Calculated properties

## hydroxylated monoclinic HfO2(-111), with 2.3 terminal OH and 2.3 bridging OH per nm², band of the bend of OH bonded to two Hf (the highest in wavenumber of 3 such; one mode per cell) at the reacting site after the step O-H* + HfCl4 → O-HfCl3* + HCl, 1.3 nm² cell
PBEsol results
remark: not checked against measurements; the product may have lower forms
integrated IR absorption intensity per cell, polarised along the surface normal: 0.4 km/mol

## the gas-phase dissociation ScCp2(SiH3)⁺ (rearranged) → ScCp(SiH3) + Cp⁺
ωB97M-V//ωB97X-D3(BJ) results
remark: not checked against measurements
dissociation energy at 0 K: 5.65 eV

## indium monophosphide (InP), substitutional gallium impurity at the phosphorus site ($\mathrm{Ga_{P}}$), charge 0, spin 1, about C3v symmetry, nucleus: In with 4 P at 2.55 to 2.56 Å, 6.55 Å from the atom with the most spin, mean of 3 alike
r2SCAN on HSE06 geometries results
remark: the ground state is unsure
Voronoi spin population of the atom: 0.007 electrons

## hafnium(IV) carbide (HfC) [No. 225], cleavage fracture on (110) planes, with a stepped cut in a cell of 4.64 × 6.56 Å
PBEsol on rescaled r2SCAN geometries results
remark: not checked against measurements
relaxed cleavage energy (sum over both faces, most stable structure found in r2SCAN): 6.00 J/m2

## gaseous BMe3(NMe3), name: trimethyl(trimethylamine)boron
G0W0@ωB97X-D3(BJ)//ωB97X-D3(BJ) results
binding energy of occupied level 7 counted down from the HOMO, degenerate levels counted once: 14.4 eV
binding energy of occupied level 8 counted down from the HOMO, degenerate levels counted once: 15.1 eV
binding energy of occupied level 9 counted down from the HOMO, degenerate levels counted once: 16.8 eV
binding energy of occupied level 10 counted down from the HOMO, degenerate levels counted once: 17.6 eV

## a-Al$_2$O$_3$ (7.2 OH/nm²), band of the bend of OH bonded to Al (mixed with the Al-O stretch of OH bonded to Al; motion of the slab's own bonds; the higher in wavenumber of 2 such; one mode per cell) at the reacting site before the step O-H* + HfCl4 → O-HfCl3* + HCl, 1.1 nm² cell
r2SCAN+rVV10 results
remark: one small patch, and a learned potential made the glass; other bonds also changed, which the equation doesn't show
participation of the named motion in the band: 37 %

## beryllium telluride (BeTe) [No. 216]
r2SCAN results
q$_{Bader}$(Te), 4-fold Be-coordinated site: -1.53 e
q$_{Bader}$(Be), 4-fold Te-coordinated site: 1.53 e

## amorphous ternary oxide containing indium and zinc in a mole ratio of 1 to 3, Zn atom (bonded to 4 O; 3.89 Å from the defect) at an O vacancy holding one H (charge +1; as H on metal; the missing O was bonded to 1 In and 3 Zn; nearest metals Zn at 1.8 Å, In at 2.1 Å, Zn at 2.5 Å, Zn at 2.6 Å and Zn at 2.9 Å)
r2SCAN results
remark: not checked against measurements; a learned potential made the glass; without the cell's charged background, about 0.2 eV higher per unit of positive charge; with the core hole its sign may differ
initial-state chemical shift of the Zn 1s binding energy from its mean in the defect-free film: -0.01 eV
initial-state contribution to the Zn 1s binding energy shift, referenced to the same atom with no defect present: 0.01 eV

## zinc blende GaN with Fe on 8.33% of the cation sites, stress-free, one quasi-random Ga44Fe4N48 cell
LDA results
remark: not checked against measurements; an electronic state is unsure
unit-cell dimension a: 4.455 Å

## gallium mononitride (GaN), beryllium–manganese defect pair ($\mathrm{Be_{Ga}}$–$\mathrm{Mn_{Ga}}$), in its lowest form at each charge
HSE06 results
remark: not checked against measurements
ΔE^f (q = -1, E$_F$ = E$_v$, hydrostatic, ΔV/V$_0$ = -1.5%): -108 meV
ΔE^f (q = -1, E$_F$ = E$_v$, hydrostatic, ΔV/V$_0$ = +1.5%): 98 meV
ΔE$_{form}$ (-2% biaxial strain, (001) plane, q = -1, E$_F$ at VBM): -261 meV
ΔE$_{form}$ (+2% biaxial strain, (001) plane, q = -1, E$_F$ at VBM): -12 meV
formation enthalpy change of the defect in charge state -1 with uniaxial loading along [100] to -1% strain, preferred orientation, Fermi energy at the valence-band edge: -75 meV
formation enthalpy change of the defect in charge state -1 with uniaxial loading along [100] to +1% strain, preferred orientation, Fermi energy at the valence-band edge: -14 meV

## reaction Rh(Cp)* → Rh(cyclo[CCHCHCHCH])* + H* on Al/Rh-terminated RhAl(110) precovered with 2.0 Al(CH3) per nm², 1.01 nm² cell
r2SCAN+rVV10//rev-vdW-DF2 results
remark: the same calculation in rev-vdW-DF2 missed its lab check on clean surfaces' barriers; an adsorbed state may be short-lived
activation barrier for the back reaction starting from separately adsorbed products: 0.65 eV

## amorphous In-Ga-Zn oxide (In:Ga:Zn = 1:2:1), Zn atom (bonded to 4 O; 3.95 Å from the defect) at interstitial H (charge -1; as H on metal; nearest metals In at 1.7 Å, Ga at 1.8 Å, Ga at 2.5 Å, Zn at 3.1 Å and Ga at 3.4 Å)
HSE06 on r2SCAN geometries results
remark: such values missed their lab check; a learned potential made the glass; usually not the lowest form at this charge; includes a lasting rearrangement of the glass
⁶⁷Zn C_Q: -23.6 MHz

## polar o-Hf$_{0.5}$Zr$_{0.5}$O$_2$(001) (space group Pca2_1) between ZrN(001) electrodes in short circuit, 8 cation planes thick, ordered alloy, rock-salt ZrN strained to fit the film, abrupt single-domain model, polarization counted from cubic fluorite, polarized from bottom to top, with one O moved from the film's outermost layer into the electrode at the bottom interface, one per 53 Å², neutral cell, planes counted from the interface that the polarization points away from
r2SCAN+rVV10 results
remark: not checked against measurements; the defect may be spread over several sites
mean net Bader charge on the cations of cation layer 1: 2.55 e
mean net Bader charge on the cations of cation layer 2: 2.64 e
mean net Bader charge on the cations of cation layer 3: 2.67 e
mean net Bader charge on the cations of cation layer 4: 2.67 e
mean net Bader charge on the cations of cation layer 5: 2.67 e
mean net Bader charge on the cations of cation layer 6: 2.67 e

## zircon-type ZrSiO$_4$, lanthanum–vacancy defect pair ($\mathrm{La_{Zr}}$–$\mathrm{V_{O}}$), charge -2, spin 1/2, about Cs symmetry
r2SCAN on HSE06 geometries results
N↑ − N↓ summed over all La atoms: 0.12 electrons
N↑ − N↓ summed over all O atoms: 0.22 electrons
N↑ − N↓ summed over all Si atoms: 0.12 electrons
N↑ − N↓ summed over all Zr atoms: 0.55 electrons

## alpha-quartz silicon(IV) oxide [No. 154], germanium–magnesium defect pair ($\mathrm{Ge_{Si}}$–$\mathrm{Mg_{Si}}$), in its lowest form at each charge
HSE06 results
remark: the supercell may bias an open shell's anisotropy; depends on the cell's size; its two charges lie on unlike sites or axes; not checked against measurements
Fermi level above E$_V$ at which the stable charge state changes between 0 and -1, for a hydrostatic volume change of -1.5%: 2.285 eV
Fermi level above E$_V$ at which the stable charge state changes between 0 and -1, for a hydrostatic volume change of +1.5%: 2.365 eV
CTL (0/-1) referenced to the valence band edge, -2% in-plane biaxial strain on (001): 2.195 eV
CTL (0/-1) referenced to the valence band edge, +2% in-plane biaxial strain on (001): 2.479 eV
CTL (0/-1) from the valence band edge at -1% strain, [100] uniaxial loading, most favourable orientation: 2.313 eV
CTL (0/-1) from the valence band edge at +1% strain, [100] uniaxial loading, most favourable orientation: 2.378 eV

## [Cd(C$_3$H$_3$O$_4$)(H$_2$O)$_5$]+ (solvent: water), octahedral, singlet, ligand bound by 1 carboxyl O, protonated at carboxyl O; ligand, in any protonation state: malonate
ωB97M-V/SMD//B3LYP-D4 with no outer waters results
intrinsic atomic orbital partial charge on cadmium: 1.59 e
malonate group charge from IAO analysis: -0.82 e
mean IAO charge of the aqua ligands: 0.05 e
IAO partial charge of the most positively charged hydrogen atom: 0.432 e

## amorphous ternary oxide containing indium and gallium in a mole ratio of 1 to 2, Ga atom (with a share of the trapped electrons; neighbours O at 1.87, 1.95 and 1.97 Å; nearest metal Ga at 2.42 Å; 1.6 Å from the defect) at an O vacancy (charge 0; the missing O was bonded to 3 Ga; nearest metals Ga at 1.4 Å, Ga at 1.6 Å, Ga at 2.3 Å, In at 3.2 Å and In at 3.7 Å)
r2SCAN results
remark: such values missed their lab check; a learned potential made the glass; includes a lasting rearrangement of the glass
NQCC C_Q for Ga-71: -21.2 MHz
electric field gradient asymmetry parameter: 0.84

## amorphous multicomponent oxide with In, Ga and Zn cations in a mole ratio of 3:1:2, O atom (neighbours Zn at 2.01 Å (which has 4 O), In at 2.09 Å (5 O), In at 2.14 Å (6 O)), defect-free, quenched sample 7, 1 eV broadening, energy scale calibrated to ZnO's measured peak
r2SCAN with half a core hole results
remark: not checked against measurements; a learned potential made the glass
O K-edge XAS peak cross-section (1st of 4 peaks): 1.06 Mb
O K-edge XANES peak height (absolute cross section, 2nd of 4 peaks): 0.98 Mb
peak absorption cross section σ$_{peak}$ at the oxygen K edge (3rd peak out of 4): 0.59 Mb
O K-edge absorption cross section at the 4th of 4 peaks: 0.43 Mb

## 4H-SiC [P63mc], B on Si's site next to O on C's site, 4H polytype, charge +1, Cs symmetry, local vibrational mode: the highest of 2, mostly of atoms other than the defect's B and O, in a phonon gap
RPBE at r2SCAN's lattice results
remark: its lab check passed, but had no case like this
harmonic vibrational wavenumber: 697 cm⁻¹

## o-ZrO$_2$ (Pca2₁, polar) with 1.56% of O sites vacant and uncompensated, clamped to the polar phase's (111) plane at +2% biaxial strain, in its own lowest orientation, Zr32O63 cell
HSE06 on r2SCAN+rVV10 geometries results
remark: not checked against measurements
E$_{HOMO}$ − E$_{HOMO}$(polar Pca2_1 film), anion-aligned: 0.01 eV
conduction band minimum relative to that of the polar Pca21 film (aligned at the anions): 0.00 eV

## amorphous In-Ga-Zn oxide (In:Ga:Zn = 5:1:3), Zn atom (bonded to 4 O; 3.90 Å from the defect) at an O vacancy with one H 3.0 Å away (charge -1; as H on metal; the missing O was bonded to 1 Ga and 2 Zn; the metals nearest to the vacant site are Ga at 1.6 Å, Zn at 1.7 Å, Zn at 2.0 Å, Zn at 3.0 Å and Zn at 3.2 Å)
LAK on r2SCAN geometries results
remark: such values missed their lab check; a learned potential made the glass; it may ionize in a larger cell; metals trap two of the electrons, and in HSE06 such forms are almost never as stable as charge +1
⁶⁷Zn C_Q: 23.2 MHz

## 2×1-reconstructed Si(100) surface with each dimer atom capped by a single hydrogen atom, reaction Si-H* + Ti(OMe)4 → Si-Ti(OMe)3* + MeOH (ligand exchange on a hydrogen-ended surface), 1.18 nm² cell
HSE06-D3(BJ)//r2SCAN+rVV10 results
remark: its k-points omit Γ, so the gap may be too wide
E$_{LUMO}$ of the reacted slab vs. vacuum (any gas-phase product removed): -2.69 eV

## HCOOH adsorbed on hydroxylated wurtzite ZnO(0001), with 5.6 bridging OH per nm², coverage 0.92 per nm², reacted: split into OH (on Zn) and CHO (on O and Zn), 1 C-O bond opened
ωB97M-V//r2SCAN+rVV10 results
remark: not checked against measurements; the slab has an unscreened polarization field; other products may be lower
ΔE$_{ads}$, reactive, from the gas phase (exothermic < 0): -2.10 eV

## F dopant at the O site of amorphous In-Ga-O with cation ratio In:Ga = 1:1, mean over sites
HSE06 + transition-state theory with r2SCAN prefactors results
remark: a learned potential made the glass; not checked against measurements; a lower hop is often missed; one hop doesn't show how mobile it is
log₁₀(k/s⁻¹) for the lowest-barrier F hop to another site, q = +1, 100 °C: -3.9
log₁₀(k/s⁻¹) for the lowest-barrier F hop to another site, q = +1, 250 °C: 0.9
log₁₀(k/s⁻¹) for the lowest-barrier F hop to another site, q = +1, 400 °C: 3.6